Computed values

r²SCAN+U predicts that potassium copper nickel fluoride (K3Cu2NiF9) (space group C2) has an electrons per atom (filled shells, K 3p) of 6.0, a band centre from the valence band top (filled shells, K 3p) of -11.05 eV, an electrons per atom (filled shells, Cu 3d) of 9.1, a band centre from the valence band top (filled shells, Cu 3d) of -3.20 eV, an electrons per atom (filled shells, Ni 3d) of 8.1 and a band centre from the valence band top (filled shells, Ni 3d) of -2.11 eV.

r²SCAN+rVV10 predicts that Rb2TeI6 (space group Fm-3m) has an electrons per atom (filled shells, Rb 4p) of 6.0, a band centre from the valence band top (filled shells, Rb 4p) of -10.34 eV, an electrons per atom (filled shells, Te 5s) of 2.0, a band centre from the valence band top (filled shells, Te 5s) of -11.31 eV, an electrons per atom (filled shells, Te 5p) of 3.2 and an electrons per atom (filled shells, I 5p) of 5.4.

r2SCAN meta-GGA predicts that intermetallic Hf2NbSn (space group P4/mmm) has an electrons per atom (filled shells, Hf 5d) of 3.0, a band centre from the Fermi level (filled shells, Hf 5d) of -1.69 eV, an electrons per atom (filled shells, Nb 4d) of 4.4, a band centre from the Fermi level (filled shells, Nb 4d) of -1.30 eV, an electrons per atom (filled shells, Sn 5s) of 1.3 and a band centre from the Fermi level (filled shells, Sn 5s) of -8.07 eV.

r²SCAN+rVV10 gives GeSbCl (space group P2/m) an electrons per atom (filled shells, Ge 4s) of 1.4, a band centre from the valence band top (filled shells, Ge 4s) of -8.63 eV, an electrons per atom (filled shells, Ge 4p) of 2.4, an electrons per atom (filled shells, Sb 5s) of 1.8, a band centre from the valence band top (filled shells, Sb 5s) of -8.23 eV and an electrons per atom (filled shells, Sb 5p) of 3.0.

r2SCAN meta-GGA predicts that intermetallic Pd2AgAu3In3 (space group P-62m) has an electrons per atom (filled shells, Pd 4d) of 9.4, a band centre from the Fermi level (filled shells, Pd 4d) of -2.90 eV, an electrons per atom (filled shells, Ag 4d) of 9.8, a band centre from the Fermi level (filled shells, Ag 4d) of -5.07 eV, an electrons per atom (filled shells, Au 5d) of 9.7 and a band centre from the Fermi level (filled shells, Au 5d) of -4.70 eV.

r²SCAN+rVV10 predicts that C26H20Eu2N4O18 (space group P-1) has an electrons per atom (filled shells, N 2p) of 2.6, a band centre from the valence band top (filled shells, N 2p) of -7.04 eV, an electrons per atom (filled shells, H 1s) of 0.6, a band centre from the valence band top (filled shells, H 1s) of -6.10 eV, an electrons per atom (filled shells, Eu 5d) of 1.1 and a band centre from the valence band top (filled shells, Eu 5d) of -4.07 eV.

r2SCAN meta-GGA gives intermetallic IrPdZnIn (space group F-43m) an electrons per atom (filled shells, Ir 5d) of 8.4, a band centre from the Fermi level (filled shells, Ir 5d) of -2.51 eV, an electrons per atom (filled shells, Pd 4d) of 9.4, a band centre from the Fermi level (filled shells, Pd 4d) of -3.46 eV, an electrons per atom (filled shells, Zn 3d) of 10 and a band centre from the Fermi level (filled shells, Zn 3d) of -7.47 eV.

r2SCAN meta-GGA predicts that Mn3CoAsP3 (space group Pm) has an electrons per atom (filled shells, Mn 3d) of 5.9, a band centre from the Fermi level (filled shells, Mn 3d) of -2.67 eV, an electrons per atom (filled shells, Co 3d) of 8.0, a band centre from the Fermi level (filled shells, Co 3d) of -2.30 eV, an electrons per atom (filled shells, As 4s) of 1.6 and a band centre from the Fermi level (filled shells, As 4s) of -12.04 eV.

r²SCAN+rVV10 predicts that rubidium silver palladium chloride (RbAgPdCl6) (space group P312) has an electrons per atom (filled shells, Cl 3p) of 5.4 and a band centre from the valence band top (filled shells, Cl 3p) of -2.52 eV.

r2SCAN meta-GGA gives Mn5B3 (space group I4/mcm) an electrons per atom (filled shells, Mn 3d) of 5.8, a band centre from the Fermi level (filled shells, Mn 3d) of -2.44 eV, an electrons per atom (filled shells, B 2p) of 2.7 and a band centre from the Fermi level (filled shells, B 2p) of -4.39 eV.

r2SCAN meta-GGA predicts that Sr3Te2O9 (space group P63/mmc) has an electrons per atom (filled shells, Te 5s) of 0.7, a band centre from the valence band top (filled shells, Te 5s) of -9.04 eV, an electrons per atom (filled shells, Te 5p) of 1.3, a band centre from the valence band top (filled shells, Te 5p) of -4.97 eV, an electrons per atom (filled shells, O 2p) of 5.1 and a band centre from the valence band top (filled shells, O 2p) of -2.08 eV.

r²SCAN+rVV10 gives C14H15NO3 (space group P21) an electrons per atom (filled shells, C 2p) of 2.7, a band centre from the valence band top (filled shells, C 2p) of -4.59 eV, an electrons per atom (filled shells, H 1s) of 0.7, a band centre from the valence band top (filled shells, H 1s) of -5.09 eV, an electrons per atom (filled shells, O 2p) of 4.4 and a band centre from the valence band top (filled shells, O 2p) of -3.58 eV.

r2SCAN meta-GGA gives intermetallic Th2Au3Zn (space group Imm2) an electrons per atom (filled shells, Th 6d) of 3.1, a band centre from the Fermi level (filled shells, Th 6d) of -2.74 eV, an electrons per atom (filled shells, Th 5f) of 0.6, a band centre from the Fermi level (filled shells, Th 5f) of -2.10 eV, an electrons per atom (filled shells, Au 5d) of 9.5 and a band centre from the Fermi level (filled shells, Au 5d) of -5.16 eV.

r2SCAN meta-GGA gives SrRh12Si6 (space group R-3m) an electrons per atom (filled shells, Rh 4d) of 8.4, a band centre from the Fermi level (filled shells, Rh 4d) of -2.82 eV, an electrons per atom (filled shells, Si 3p) of 2.6 and a band centre from the Fermi level (filled shells, Si 3p) of -4.43 eV.

r2SCAN meta-GGA gives intermetallic Ca4Mg3Ag (space group P4/mmm) an electrons per atom (filled shells, Ag 4d) of 9.9 and a band centre from the Fermi level (filled shells, Ag 4d) of -4.80 eV.

r2SCAN meta-GGA gives Ag7Au2Al2 (space group C2/m) an electrons per atom (filled shells, Ag 4d) of 9.8, a band centre from the Fermi level (filled shells, Ag 4d) of -4.90 eV, an electrons per atom (filled shells, Au 5d) of 9.6, a band centre from the Fermi level (filled shells, Au 5d) of -5.34 eV, an electrons per atom (filled shells, Al 3p) of 2.6 and a band centre from the Fermi level (filled shells, Al 3p) of -3.88 eV.